Relaxed structures from a DFT study of the reaction O-Sn(iPr)(NMe2)2* + H2O → O-Sn(iPr)(NMe2)(OH)* + HNMe2 (co-reactant's ligand exchange; following O-H* + Sn(iPr)(NMe2)3 → O-Sn(iPr)(NMe2)2* + HNMe2; the grafted Sn is bonded to one O of the surface) on α-cristobalite SiO2(101) with 4.9 single silanols per nm²

They can include metastable forms, forms that only their symmetry keeps from distorting, and reference structures, such as a clean host or a free molecule. Many lattices were held, and may come from another functional. Learned potentials proposed many of the starting structures, and made any amorphous part.

A slab (7 C, 36 H, 2 N, 65 O, 32 Si and 1 Sn atoms), relaxed in r2SCAN+rVV10 with the first 40 atoms held:
143
Lattice="12.8567 0 0 -2.0524 12.6918 0 0 0 25" pbc="T T F"
H 7.08 2.814 6
H 3.353 5.987 6
H -0.375 9.16 6
H 8.755 12.333 6
H 1.73 0.184 6.474
H 10.859 3.357 6.474
H 7.132 6.53 6.474
H 3.405 9.703 6.474
O 5.86 1.102 7.332
O 2.133 4.275 7.332
O 11.262 7.448 7.332
O 7.535 10.621 7.332
Si 6.589 2.542 7.355
Si 2.862 5.715 7.355
Si -0.866 8.888 7.355
Si 8.264 12.061 7.355
Si 2.254 0.295 7.843
O 9.267 0.518 7.774
Si 11.383 3.467 7.843
O 5.539 3.691 7.774
Si 7.656 6.64 7.843
O 1.812 6.864 7.774
Si 3.929 9.813 7.843
O 10.941 10.037 7.774
O 0 2.816 7.898
O 9.129 5.989 7.898
O 5.402 9.162 7.898
O 1.675 12.335 7.898
Si 5.232 0.017 8.345
O 2.383 1.84 8.29
Si 1.505 3.19 8.345
O 11.512 5.013 8.29
Si 10.634 6.363 8.345
O 7.785 8.186 8.29
Si 6.907 9.536 8.345
O 4.058 11.358 8.29
O 7.806 2.577 8.414
O 4.078 5.75 8.414
O 0.351 8.923 8.414
O 9.481 12.096 8.414
Si 9.097 1.723 8.837
O 10.412 2.663 8.871
Si 5.383 4.89 8.851
O 6.682 5.85 8.865
Si 1.653 8.065 8.859
O 2.956 9.019 8.865
Si 10.777 11.239 8.85
O -0.775 12.193 8.869
O 5.256 0.65 9.837
O 1.506 3.81 9.832
O 10.692 7.004 9.822
O 6.952 10.179 9.822
O 8.791 1.165 10.318
O 5.237 4.279 10.341
O 10.555 10.667 10.346
O 1.486 7.495 10.366
O 9.426 5.191 11.22
O 5.595 8.414 11.197
O 1.844 11.612 11.224
Si 4.675 0.339 11.316
Si 0.971 3.546 11.328
Si 10.095 6.668 11.276
Si 6.329 9.855 11.272
O 0.246 2.094 11.384
O 10.907 0.604 11.722
O -0.081 4.703 11.73
O 8.997 7.79 11.658
O 5.279 11.006 11.668
Si 9.424 1.244 11.792
O 3.655 1.51 11.768
Si 5.794 4.46 11.853
Si 2.007 7.673 11.893
Si 11.098 10.787 11.863
O 7.288 3.868 12.048
O -0.273 10.184 11.979
O 3.49 7.063 12.091
O 5.881 6.02 12.241
Si 12.359 0.996 12.306
O 9.632 2.772 12.32
O 2.22 3.634 12.339
Si 5.046 7.397 12.34
O 2.087 9.225 12.333
O 5.871 0.319 12.409
Si 8.834 4.189 12.355
O 11.264 6.747 12.387
O 7.521 9.859 12.367
Si 1.247 10.613 12.358
O -1.679 12.334 12.358
O 8.481 0.434 12.811
Si 3.477 2.729 12.821
O 4.811 3.65 12.84
Si -0.294 5.881 12.83
Si 8.809 8.968 12.755
O 10.107 9.934 12.822
Si 5.13 12.146 12.814
O 0.999 6.857 12.865
O 12.17 1.571 13.835
O 9.038 4.892 13.816
O 5.259 8.061 13.808
O 1.351 11.367 13.76
H 11.381 2.122 13.92
H 9.956 4.956 14.127
H 6.171 8.232 14.083
O 8.471 8.298 14.205
O 3.085 2.276 14.313
O -0.68 5.272 14.275
H 8.721 7.371 14.307
O 5.045 11.541 14.298
H -0.622 9.289 14.648
H 4.335 10.929 14.625
H -0.06 4.626 14.72
H -1.413 11.847 14.725
H 3.474 1.529 14.881
H 2.191 8.594 14.87
H 0.325 2.616 14.986
H 1.698 3.222 15.103
H 5.989 0.548 15.346
O 0.78 3.372 15.4
H 3.758 8.162 15.548
C 2.849 8.742 15.73
C -0.739 9.301 15.738
Sn 1.508 11.342 15.728
C -1.498 11.708 15.804
H 5.445 2.149 15.888
H 11.08 9.009 15.941
N 3.197 10.163 15.872
H 10.343 11.343 16.002
N 4.022 0.625 16.132
C 5.418 1.074 16.112
H -0.084 8.534 16.159
H 0.65 -0.001 16.272
C -0.485 10.69 16.32
H 2.352 8.339 16.628
H 4.996 9.799 16.876
C 4.065 10.357 17.033
H 5.914 0.925 17.081
H 3.308 2.327 17.138
H 4.329 11.411 17.144
H 2.267 0.91 17.284
C 3.309 1.236 17.257
H -0.503 10.649 17.415
H 3.619 9.999 17.975
H 3.776 1.004 18.225

A slab (7 C, 36 H, 2 N, 65 O, 32 Si and 1 Sn atoms), relaxed in r2SCAN+rVV10 with the first 40 atoms held:
143
Lattice="12.8567 0 0 -2.0524 12.6918 0 0 0 25" pbc="T T F"
H 7.08 2.814 6
H 3.353 5.987 6
H -0.375 9.16 6
H 8.755 12.333 6
H 1.73 0.184 6.474
H 10.859 3.357 6.474
H 7.132 6.53 6.474
H 3.405 9.703 6.474
O 5.86 1.102 7.332
O 2.133 4.275 7.332
O 11.262 7.448 7.332
O 7.535 10.621 7.332
Si 6.589 2.542 7.355
Si 2.862 5.715 7.355
Si -0.866 8.888 7.355
Si 8.264 12.061 7.355
Si 2.254 0.295 7.843
O 9.267 0.518 7.774
Si 11.383 3.467 7.843
O 5.539 3.691 7.774
Si 7.656 6.64 7.843
O 1.812 6.864 7.774
Si 3.929 9.813 7.843
O 10.941 10.037 7.774
O 0 2.816 7.898
O 9.129 5.989 7.898
O 5.402 9.162 7.898
O 1.675 12.335 7.898
Si 5.232 0.017 8.345
O 2.383 1.84 8.29
Si 1.505 3.19 8.345
O 11.512 5.013 8.29
Si 10.634 6.363 8.345
O 7.785 8.186 8.29
Si 6.907 9.536 8.345
O 4.058 11.358 8.29
O 7.806 2.577 8.414
O 4.078 5.75 8.414
O 0.351 8.923 8.414
O 9.481 12.096 8.414
Si 9.099 1.719 8.846
Si 5.379 4.89 8.846
Si 1.655 8.069 8.849
O 10.409 2.67 8.868
O 6.682 5.846 8.867
O 2.957 9.022 8.866
Si 10.776 11.237 8.851
O -0.776 12.191 8.867
O 5.27 0.655 9.833
O 1.475 3.791 9.848
O 10.704 7.005 9.823
O 6.958 10.184 9.82
O 8.838 1.145 10.326
O 5.178 4.291 10.332
O 10.557 10.635 10.334
O 1.505 7.496 10.357
O 9.396 5.233 11.224
O 5.601 8.443 11.21
O 1.8 11.664 11.215
Si 4.67 0.367 11.307
Si 10.089 6.692 11.273
Si 6.338 9.884 11.275
Si 0.971 3.542 11.362
O 0.239 2.113 11.488
O 9.003 7.825 11.643
O 3.672 1.565 11.732
O 5.291 11.038 11.665
O 10.927 0.598 11.802
Si 9.457 1.254 11.815
Si 5.778 4.471 11.823
O -0.063 4.722 11.79
Si 11.111 10.785 11.846
O 7.262 3.85 11.93
Si 2.047 7.728 11.866
O -0.265 10.15 11.963
O 3.507 7.083 12.099
O 5.9 6.032 12.209
O 9.621 2.805 12.273
Si 8.79 4.183 12.302
Si 5.07 7.408 12.34
O 2.145 9.284 12.276
Si 1.24 10.633 12.334
O -1.64 12.326 12.303
O 5.848 0.324 12.415
Si 12.375 0.988 12.42
O 2.235 3.669 12.357
O 11.264 6.767 12.388
O 7.528 9.883 12.374
O 8.462 0.478 12.818
Si 3.494 2.754 12.815
Si -0.253 5.959 12.796
O 1.004 6.967 12.849
Si 8.818 8.992 12.751
O 10.122 9.944 12.827
Si 5.13 12.177 12.812
O 4.819 3.685 12.853
O 8.906 4.882 13.782
O 5.29 8.043 13.82
O 1.328 11.352 13.757
O 12.15 1.442 13.935
H 6.2 8.242 14.08
H 8.683 7.341 14.234
O 8.493 8.287 14.192
O 3.118 2.252 14.295
H 9.612 4.531 14.334
O -0.463 5.355 14.313
O 5.039 11.56 14.294
H -0.104 2.015 14.483
H 4.331 10.943 14.606
H -1.449 11.736 14.689
H 2.175 8.602 14.843
H -0.625 9.206 14.75
H 3.515 1.502 14.863
H 1.673 2.869 15.025
H 0.481 3.878 15.03
H -0.474 6.017 15.011
H 6.012 0.517 15.434
O 0.777 3.028 15.394
H 3.753 8.168 15.492
C 2.843 8.737 15.699
Sn 1.492 11.336 15.718
C -0.739 9.27 15.839
C -1.52 11.666 15.775
H 5.457 2.126 15.937
N 3.179 10.156 15.868
H 10.324 11.313 16.008
N 4.009 0.618 16.121
H 11.083 8.983 16.063
C 5.409 1.053 16.168
H -1.428 12.68 16.173
H -0.069 8.541 16.304
C -0.494 10.692 16.346
H 2.361 8.308 16.594
H 4.973 9.772 16.872
C 4.045 10.335 17.031
H 3.296 2.329 17.108
H 5.854 0.907 17.163
H 2.19 0.959 17.154
C 3.244 1.238 17.207
H 4.317 11.385 17.15
H -0.508 10.709 17.441
H 3.595 9.972 17.97
H 3.633 0.972 18.201

A slab (7 C, 36 H, 2 N, 65 O, 32 Si and 1 Sn atoms), relaxed in r2SCAN+rVV10 with the first 40 atoms held:
143
Lattice="12.8567 0 0 -2.0524 12.6918 0 0 0 25" pbc="T T F"
H 7.08 2.814 6
H 3.353 5.987 6
H -0.375 9.16 6
H 8.755 12.333 6
H 1.73 0.184 6.474
H 10.859 3.357 6.474
H 7.132 6.53 6.474
H 3.405 9.703 6.474
O 5.86 1.102 7.332
O 2.133 4.275 7.332
O 11.262 7.448 7.332
O 7.535 10.621 7.332
Si 6.589 2.542 7.355
Si 2.862 5.715 7.355
Si -0.866 8.888 7.355
Si 8.264 12.061 7.355
Si 2.254 0.295 7.843
O 9.267 0.518 7.774
Si 11.383 3.467 7.843
O 5.539 3.691 7.774
Si 7.656 6.64 7.843
O 1.812 6.864 7.774
Si 3.929 9.813 7.843
O 10.941 10.037 7.774
O 0 2.816 7.898
O 9.129 5.989 7.898
O 5.402 9.162 7.898
O 1.675 12.335 7.898
Si 5.232 0.017 8.345
O 2.383 1.84 8.29
Si 1.505 3.19 8.345
O 11.512 5.013 8.29
Si 10.634 6.363 8.345
O 7.785 8.186 8.29
Si 6.907 9.536 8.345
O 4.058 11.358 8.29
O 7.806 2.577 8.414
O 4.078 5.75 8.414
O 0.351 8.923 8.414
O 9.481 12.096 8.414
Si 9.109 1.722 8.846
Si 5.379 4.891 8.848
O 10.409 2.678 8.864
O 6.679 5.85 8.865
Si 1.65 8.066 8.85
O 2.955 9.019 8.868
Si 10.778 11.239 8.852
O -0.772 12.189 8.867
O 5.222 0.619 9.843
O 1.56 3.844 9.814
O 10.687 7.011 9.819
O 6.885 10.173 9.838
O 8.937 1.147 10.342
O 5.205 4.284 10.337
O 1.446 7.475 10.34
O 10.548 10.677 10.35
O 0.205 2.068 11.179
Si 0.913 3.524 11.248
O 9.212 5.327 11.183
Si 4.628 0.38 11.328
Si 10.018 6.73 11.251
O 5.489 8.517 11.3
Si 6.281 9.932 11.319
O 1.829 11.635 11.379
O -0.179 4.667 11.588
O 9.008 7.931 11.607
O 3.6 1.581 11.678
O 5.289 11.123 11.767
Si 9.467 1.37 11.856
Si 5.709 4.501 11.858
Si 1.944 7.622 11.871
Si 11.096 10.824 11.866
O -0.294 10.171 11.985
O 10.939 0.745 12.063
O 7.181 3.88 12.114
O 3.423 7.004 12.061
O 9.602 2.94 12.227
O 5.834 6.07 12.207
Si 12.486 1.084 12.339
Si 8.725 4.288 12.333
O 2.04 9.161 12.341
O -1.621 12.375 12.315
O 5.84 0.462 12.39
O 2.063 3.585 12.379
O 11.178 6.697 12.381
Si 4.953 7.417 12.364
O 7.489 9.919 12.396
Si 1.218 10.561 12.435
Si -0.375 5.802 12.724
O 8.434 0.626 12.83
Si 3.384 2.742 12.794
O 4.682 3.723 12.837
O 0.914 6.775 12.798
Si 8.795 9.047 12.761
O 10.075 10.034 12.847
Si 5.103 12.323 12.851
O -0.177 1.845 13.775
O 8.937 4.997 13.792
O 5.069 7.992 13.878
O 1.308 11.161 13.914
H 9.839 4.946 14.14
O -0.711 5.078 14.149
H 0.711 1.79 14.161
H -0.441 4.152 14.222
H 8.699 7.371 14.232
H 5.952 8.227 14.19
O 8.492 8.313 14.184
H -0.451 8.56 14.168
O 3.057 2.149 14.26
O 4.973 11.889 14.387
H 5.947 2.43 14.6
H 3.837 1.827 14.764
H 4.234 11.424 14.904
H -0.623 12.585 14.915
H 6.111 0.967 15.018
H 1.903 7.413 15.064
O 5.606 1.772 15.219
C -0.738 8.567 15.223
H 11.579 7.632 15.419
H -1.444 9.391 15.365
H 3.984 8.874 15.798
Sn 1.41 10.602 15.816
C 1.414 7.47 16.039
C -0.735 12.662 15.999
C 0.472 8.662 16.147
H 0.841 6.542 16.158
N 3.417 10.863 16.243
H 1.14 1.026 16.251
H -1.638 12.1 16.296
C 4.195 9.654 16.53
H 5.264 9.893 16.459
N 0.475 12.2 16.656
H 2.191 7.488 16.807
H 5.138 0.092 17.066
H 4.773 12.237 17.071
H 0.123 8.757 17.183
C 3.733 11.918 17.212
H 4.008 9.263 17.542
C 0.328 12.185 18.1
H 3.63 11.569 18.251
H -0.536 11.59 18.446
H 2.238 0.517 18.474
H 1.226 11.788 18.583

A slab (7 C, 36 H, 2 N, 65 O, 32 Si and 1 Sn atoms), relaxed in r2SCAN+rVV10 with the first 40 atoms held:
143
Lattice="12.8567 0 0 -2.0524 12.6918 0 0 0 25" pbc="T T F"
H 7.08 2.814 6
H 3.353 5.987 6
H -0.375 9.16 6
H 8.755 12.333 6
H 1.73 0.184 6.474
H 10.859 3.357 6.474
H 7.132 6.53 6.474
H 3.405 9.703 6.474
O 5.86 1.102 7.332
O 2.133 4.275 7.332
O 11.262 7.448 7.332
O 7.535 10.621 7.332
Si 6.589 2.542 7.355
Si 2.862 5.715 7.355
Si -0.866 8.888 7.355
Si 8.264 12.061 7.355
Si 2.254 0.294 7.843
O 9.266 0.518 7.774
Si 11.383 3.467 7.843
O 5.539 3.691 7.774
Si 7.656 6.64 7.843
O 1.812 6.864 7.774
Si 3.929 9.813 7.843
O 10.942 10.037 7.774
O 0 2.816 7.898
O 9.129 5.989 7.898
O 5.402 9.162 7.898
O 1.675 12.335 7.898
Si 5.232 0.017 8.345
O 2.383 1.84 8.29
Si 1.505 3.19 8.345
O 11.512 5.013 8.29
Si 10.634 6.363 8.345
O 7.785 8.186 8.29
Si 6.907 9.536 8.345
O 4.058 11.358 8.29
O 7.806 2.577 8.414
O 4.078 5.75 8.414
O 0.351 8.923 8.414
O 9.48 12.096 8.414
Si 9.101 1.72 8.845
Si 5.38 4.891 8.847
O 10.41 2.668 8.867
O 6.68 5.85 8.866
Si 1.653 8.066 8.858
O 2.956 9.02 8.867
Si 10.776 11.242 8.85
O -0.772 12.19 8.87
O 5.247 0.624 9.849
O 1.548 3.812 9.831
O 10.689 7.01 9.821
O 6.942 10.177 9.823
O 8.845 1.149 10.329
O 5.205 4.276 10.33
O 1.475 7.498 10.365
O 10.534 10.702 10.355
O 9.289 5.28 11.201
O 5.489 8.505 11.219
Si 4.637 0.365 11.325
O 0.152 2.101 11.256
Si 0.921 3.53 11.285
Si 10.039 6.714 11.261
Si 6.28 9.919 11.269
O 1.777 11.651 11.291
O -0.122 4.719 11.624
O 8.993 7.89 11.616
O 5.277 11.123 11.624
O 3.635 1.578 11.71
Si 9.404 1.314 11.835
Si 5.727 4.508 11.844
O 10.876 0.653 11.909
Si 1.958 7.681 11.903
Si 11.052 10.832 11.879
O -0.331 10.203 12.009
O 7.201 3.892 12.081
O 3.439 7.082 12.139
O 5.843 6.08 12.169
Si 12.366 1.08 12.34
O 9.582 2.87 12.25
Si 8.749 4.25 12.338
Si 4.998 7.443 12.345
O 2.025 9.235 12.34
O 2.089 3.57 12.397
O 11.201 6.733 12.388
O 7.456 9.892 12.383
Si 1.188 10.622 12.401
O -1.693 12.38 12.389
O 5.799 0.352 12.451
O 8.4 0.555 12.834
Si 3.428 2.753 12.81
O 4.699 3.755 12.833
Si -0.344 5.856 12.754
O 0.926 6.854 12.847
Si 8.762 9.022 12.75
O 10.037 10.016 12.843
Si 5.096 12.212 12.82
O 12.404 1.826 13.787
O 8.957 4.956 13.799
O 5.247 8.051 13.829
O 1.248 11.323 13.835
H 9.865 4.929 14.136
H 6.16 8.254 14.076
O -0.692 5.133 14.176
H 8.679 7.366 14.245
O 8.44 8.3 14.177
O 3.144 2.189 14.294
H -0.404 4.213 14.259
O 5.044 11.547 14.272
H -0.677 12.453 14.273
H 0.008 1.331 14.491
H 1.99 1.082 14.735
H 4.317 10.966 14.662
H 2.168 8.78 14.789
H 3.747 1.606 14.899
O 1.447 0.316 15.067
H -0.403 9.114 15.146
H -1.525 10.473 15.269
H 6.236 0.486 15.523
H 3.698 8.242 15.47
C 2.827 8.874 15.655
N 3.254 10.27 15.827
Sn 1.546 11.477 15.791
C -0.948 9.75 15.851
H 5.794 2.13 16.024
N 4.225 0.746 16.142
C 5.654 1.062 16.242
H 11.184 9.116 16.375
H 2.299 8.483 16.54
H 4.974 9.718 16.891
C -0.039 10.438 16.864
C 4.102 10.373 17.015
H 2.415 1.216 17.136
H 3.629 2.503 17.127
H 4.472 11.392 17.138
C 3.484 1.42 17.217
H 6.051 0.878 17.25
H -1.356 12.101 17.323
H 0.525 9.678 17.418
C -0.817 11.305 17.842
H 3.591 10.063 17.942
H 3.829 1.117 18.215
H -1.559 10.689 18.364
H -0.177 11.762 18.601

A slab (5 C, 29 H, 1 N, 65 O, 32 Si and 1 Sn atoms), relaxed in r2SCAN+rVV10 with the first 40 atoms held:
133
Lattice="12.8567 0 0 -2.0524 12.6918 0 0 0 25" pbc="T T F"
H 7.08 2.814 6
H 3.353 5.987 6
H -0.375 9.16 6
H 8.755 12.333 6
H 1.73 0.184 6.474
H 10.859 3.357 6.474
H 7.132 6.53 6.474
H 3.405 9.703 6.474
O 5.86 1.102 7.332
O 2.133 4.275 7.332
O 11.262 7.448 7.332
O 7.535 10.621 7.332
Si 6.589 2.542 7.355
Si 2.862 5.715 7.355
Si -0.866 8.888 7.355
Si 8.264 12.061 7.355
Si 2.254 0.295 7.843
O 9.267 0.518 7.774
Si 11.383 3.467 7.843
O 5.539 3.691 7.774
Si 7.656 6.64 7.843
O 1.812 6.864 7.774
Si 3.929 9.813 7.843
O 10.941 10.037 7.774
O 0 2.816 7.898
O 9.129 5.989 7.898
O 5.402 9.162 7.898
O 1.675 12.335 7.898
Si 5.232 0.017 8.345
O 2.383 1.84 8.29
Si 1.505 3.19 8.345
O 11.512 5.013 8.29
Si 10.634 6.363 8.345
O 7.785 8.186 8.29
Si 6.907 9.536 8.345
O 4.058 11.358 8.29
O 7.806 2.577 8.414
O 4.078 5.75 8.414
O 0.351 8.923 8.414
O 9.481 12.096 8.414
Si 5.379 4.891 8.85
Si 10.773 11.237 8.846
Si 9.109 1.72 8.853
O 10.409 2.678 8.864
O 6.68 5.848 8.865
Si 1.652 8.066 8.854
O 2.954 9.022 8.866
O -0.774 12.185 8.869
O 5.243 0.646 9.834
O 1.539 3.827 9.826
O 10.684 7.01 9.82
O 6.909 10.185 9.826
O 5.194 4.291 10.338
O 10.49 10.652 10.324
O 8.95 1.15 10.358
O 1.48 7.481 10.353
O 0.147 2.108 11.239
O 9.243 5.306 11.195
Si 4.608 0.389 11.298
Si 0.897 3.546 11.273
Si 10.016 6.728 11.253
O 5.502 8.505 11.253
Si 6.281 9.926 11.288
O 1.775 11.663 11.264
O -0.146 4.733 11.621
O 8.978 7.913 11.599
O 3.597 1.596 11.669
O 5.265 11.111 11.692
Si 11.062 10.799 11.827
Si 9.444 1.357 11.889
Si 5.696 4.506 11.863
Si 1.957 7.686 11.888
O -0.327 10.14 11.879
O 10.914 0.739 12.143
O 7.173 3.895 12.095
O 3.432 7.083 12.146
O 5.82 6.074 12.214
O -1.643 12.353 12.249
O 9.567 2.922 12.278
Si 8.713 4.288 12.346
O 2.046 9.245 12.293
Si 1.159 10.603 12.332
O 5.788 0.406 12.405
Si 12.475 1.065 12.37
O 2.052 3.585 12.4
O 11.173 6.74 12.387
Si 4.987 7.447 12.373
O 7.475 9.93 12.381
Si -0.362 5.879 12.746
Si 8.771 9.039 12.744
O 8.387 0.592 12.837
Si 3.382 2.744 12.798
O 4.662 3.737 12.837
O 0.91 6.875 12.829
O 10.065 10.01 12.835
Si 5.073 12.273 12.808
O -0.113 1.724 13.841
O 8.913 5.019 13.797
O 1.13 11.266 13.779
O 5.221 8.072 13.855
H 0.819 1.761 14.108
H 6.142 8.209 14.122
H 9.812 4.969 14.154
O -0.705 5.185 14.182
H 8.674 7.375 14.229
O 8.43 8.308 14.163
O 3.038 2.127 14.253
H -0.323 4.315 14.347
O 4.911 11.711 14.316
H 4.342 10.934 14.544
H 3.726 1.607 14.743
H 1.891 8.642 14.829
H -1.419 11.826 14.981
H 5.562 0.38 15.225
H 3.439 8.006 15.388
H -1.22 10.168 15.547
O 4.69 0.521 15.631
C 2.624 8.691 15.639
Sn 1.675 11.469 15.653
N 3.159 10.053 15.767
C -1.326 11.205 15.876
H 1.684 1.115 16.372
H 10.588 11.285 16.43
H 2.146 8.338 16.566
H 4.94 9.499 16.715
C -0.177 11.672 16.762
C 4.075 10.147 16.904
H 4.444 11.17 17.015
C 1.722 0.426 17.22
H -0.077 11.011 17.63
H 0.782 0.534 17.774
H 2.538 0.75 17.87
H 3.621 9.825 17.854

A slab (5 C, 29 H, 1 N, 65 O, 32 Si and 1 Sn atoms), relaxed in r2SCAN+rVV10 with the first 40 atoms held:
133
Lattice="12.8567 0 0 -2.0524 12.6918 0 0 0 25" pbc="T T F"
H 7.08 2.814 6
H 3.353 5.987 6
H -0.375 9.16 6
H 8.755 12.333 6
H 1.73 0.184 6.474
H 10.859 3.357 6.474
H 7.132 6.53 6.474
H 3.405 9.703 6.474
O 5.86 1.102 7.332
O 2.133 4.275 7.332
O 11.262 7.448 7.332
O 7.535 10.621 7.332
Si 6.589 2.542 7.355
Si 2.862 5.715 7.355
Si -0.866 8.888 7.355
Si 8.264 12.061 7.355
Si 2.254 0.295 7.843
O 9.267 0.518 7.774
Si 11.383 3.467 7.843
O 5.539 3.691 7.774
Si 7.656 6.64 7.843
O 1.812 6.864 7.774
Si 3.929 9.813 7.843
O 10.941 10.037 7.774
O 0 2.816 7.898
O 9.129 5.989 7.898
O 5.402 9.162 7.898
O 1.675 12.335 7.898
Si 5.232 0.017 8.345
O 2.383 1.84 8.29
Si 1.505 3.19 8.345
O 11.512 5.013 8.29
Si 10.634 6.363 8.345
O 7.785 8.186 8.29
Si 6.907 9.536 8.345
O 4.058 11.358 8.29
O 7.806 2.577 8.414
O 4.078 5.75 8.414
O 0.351 8.923 8.414
O 9.481 12.096 8.414
Si 5.379 4.891 8.85
Si 10.773 11.238 8.848
Si 9.109 1.721 8.852
O 10.409 2.678 8.864
O 6.68 5.849 8.865
Si 1.652 8.065 8.855
O 2.954 9.022 8.866
O -0.773 12.185 8.869
O 5.237 0.633 9.84
O 1.547 3.837 9.819
O 10.684 7.011 9.819
O 6.909 10.186 9.825
O 5.196 4.287 10.337
O 10.494 10.671 10.334
O 8.942 1.152 10.355
O 1.48 7.482 10.356
O 0.159 2.101 11.206
O 9.234 5.317 11.195
O 5.493 8.513 11.249
Si 4.611 0.389 11.31
Si 0.898 3.545 11.26
Si 10.018 6.733 11.254
Si 6.278 9.93 11.287
O 1.779 11.662 11.308
O -0.156 4.722 11.605
O 8.989 7.925 11.6
O 3.602 1.598 11.674
O 5.267 11.12 11.694
Si 11.06 10.817 11.841
Si 9.443 1.364 11.882
Si 5.696 4.507 11.861
Si 1.952 7.675 11.894
O -0.334 10.151 11.898
O 10.916 0.747 12.121
O 7.172 3.897 12.102
O 5.823 6.078 12.201
O 3.432 7.081 12.152
O 9.569 2.929 12.268
Si 8.712 4.294 12.346
O 2.032 9.231 12.312
O -1.645 12.368 12.28
O 5.796 0.417 12.413
Si 12.472 1.084 12.355
O 2.049 3.589 12.39
O 11.175 6.735 12.385
Si 4.988 7.449 12.368
O 7.471 9.93 12.381
Si 1.155 10.594 12.363
Si -0.366 5.86 12.74
Si 8.771 9.048 12.747
O 8.396 0.599 12.837
Si 3.378 2.752 12.797
O 4.658 3.746 12.836
O 0.91 6.852 12.83
O 10.058 10.027 12.846
Si 5.081 12.281 12.812
O -0.141 1.8 13.804
O 8.921 5.019 13.798
O 1.117 11.225 13.825
O 5.237 8.07 13.85
H 0.782 1.812 14.107
H 9.825 4.975 14.144
H 6.161 8.206 14.107
O -0.712 5.146 14.166
H 8.678 7.381 14.231
O 8.429 8.312 14.163
O 3.027 2.142 14.252
H -0.385 4.245 14.283
O 4.923 11.722 14.32
H 4.367 10.938 14.561
H 3.702 1.609 14.743
H 2.004 8.598 14.888
H -1.219 12.406 15.143
H 5.544 0.405 15.231
H 3.566 8.015 15.464
O 4.669 0.524 15.637
H -0.993 9.858 15.556
C 2.735 8.686 15.696
Sn 1.717 11.44 15.683
N 3.238 10.063 15.788
C -1.01 12.577 16.203
H 1.507 0.87 16.307
H 2.265 8.346 16.633
C -0.815 10.091 16.611
H 5.034 9.56 16.74
H -1.976 12.603 16.721
C -0.151 11.456 16.772
C 4.162 10.203 16.915
H -0.227 9.279 17.047
H 4.518 11.233 16.993
H 11.063 10.1 17.106
H 0.094 11.646 17.821
H 3.718 9.904 17.878

A slab (5 C, 29 H, 1 N, 65 O, 32 Si and 1 Sn atoms), relaxed in r2SCAN+rVV10 with the first 40 atoms held:
133
Lattice="12.8567 0 0 -2.0524 12.6918 0 0 0 25" pbc="T T F"
H 7.08 2.814 6
H 3.353 5.987 6
H -0.375 9.16 6
H 8.755 12.333 6
H 1.73 0.184 6.474
H 10.859 3.357 6.474
H 7.132 6.53 6.474
H 3.405 9.703 6.474
O 5.86 1.102 7.332
O 2.133 4.275 7.332
O 11.262 7.448 7.332
O 7.535 10.621 7.332
Si 6.589 2.542 7.355
Si 2.862 5.715 7.355
Si -0.866 8.888 7.355
Si 8.264 12.061 7.355
Si 2.254 0.295 7.843
O 9.267 0.518 7.774
Si 11.383 3.467 7.843
O 5.539 3.691 7.774
Si 7.656 6.64 7.843
O 1.812 6.864 7.774
Si 3.929 9.813 7.843
O 10.941 10.037 7.774
O 0 2.816 7.898
O 9.129 5.989 7.898
O 5.402 9.162 7.898
O 1.675 12.335 7.898
Si 5.232 0.017 8.345
O 2.383 1.84 8.29
Si 1.505 3.19 8.345
O 11.512 5.013 8.29
Si 10.634 6.363 8.345
O 7.785 8.186 8.29
Si 6.907 9.536 8.345
O 4.058 11.358 8.29
O 7.806 2.577 8.414
O 4.078 5.75 8.414
O 0.351 8.923 8.414
O 9.481 12.096 8.414
Si 9.111 1.722 8.849
Si 10.772 11.237 8.843
O 10.409 2.681 8.863
Si 5.378 4.891 8.858
O 6.681 5.847 8.866
Si 1.647 8.067 8.851
O 2.958 9.013 8.869
O -0.773 12.183 8.87
O 5.27 0.632 9.844
O 1.545 3.834 9.819
O 10.686 7.009 9.82
O 6.927 10.133 9.847
O 8.966 1.149 10.349
O 1.411 7.505 10.348
O 10.476 10.657 10.319
O 5.187 4.328 10.364
O 0.192 2.059 11.204
O 9.236 5.299 11.176
O 1.844 11.565 11.187
Si 4.647 0.31 11.303
Si 0.919 3.506 11.262
Si 10.021 6.712 11.25
O 5.542 8.465 11.343
Si 6.322 9.889 11.322
O -0.154 4.659 11.632
O 8.993 7.895 11.617
O 3.604 1.483 11.7
O 5.321 11.095 11.686
O -0.318 10.12 11.822
Si 11.073 10.79 11.811
Si 9.464 1.363 11.877
Si 5.675 4.486 11.903
Si 1.914 7.643 11.877
O 3.393 7.025 12.02
O 10.936 0.748 12.132
O 7.17 3.905 12.1
O 9.577 2.93 12.265
Si 8.712 4.288 12.337
Si 1.168 10.574 12.281
O -1.629 12.332 12.265
O 5.795 0.302 12.444
Si 12.5 1.052 12.36
O 2.093 3.542 12.365
O 5.752 6.039 12.354
O 11.181 6.693 12.381
Si 4.907 7.415 12.402
O 2.007 9.182 12.377
O 7.509 9.892 12.424
Si -0.372 5.81 12.746
O 8.403 0.609 12.814
Si 3.382 2.654 12.801
O 4.676 3.632 12.845
O 0.909 6.794 12.826
Si 8.817 9.012 12.778
O 10.105 9.993 12.838
Si 5.132 12.239 12.829
O 1.132 11.354 13.674
O -0.082 1.745 13.815
O 8.92 5.025 13.785
O 4.886 8.066 13.901
H 0.856 1.783 14.076
H 9.822 4.978 14.135
O 2.955 2.07 14.246
O -0.719 5.116 14.184
H 8.666 7.321 14.215
O 8.586 8.284 14.214
H -0.405 4.211 14.305
H 5.719 8.394 14.258
H -0.45 8.856 14.335
O 5.132 11.648 14.318
H 4.429 11.064 14.687
H 3.419 1.345 14.753
H 3.316 9.348 15.026
H -1.656 11.037 15.208
H 0.707 8.016 15.382
C -0.224 8.589 15.372
O 3.273 10.183 15.519
Sn 1.475 11.044 15.583
H -1.025 7.919 15.708
H 5.964 0.266 15.767
N 3.877 0.303 16.129
C -1.485 10.618 16.204
C -0.185 9.822 16.269
H 10.528 9.949 16.409
C 5.251 0.675 16.483
H 5.333 1.77 16.458
H 1.896 0.623 16.797
H -1.517 11.43 16.934
C 2.922 0.852 17.097
H 3.021 1.943 17.112
H 0.044 9.536 17.3
H 5.534 0.34 17.491
H 3.083 0.486 18.122
